Computed values

HfSnTi₂O₈ (space group #3) by PBE (remark: doubtful) => CBM effective mass 1.41 m₀
InScO₃ (space group #155) by LDA => CBM effective mass 0.35 m₀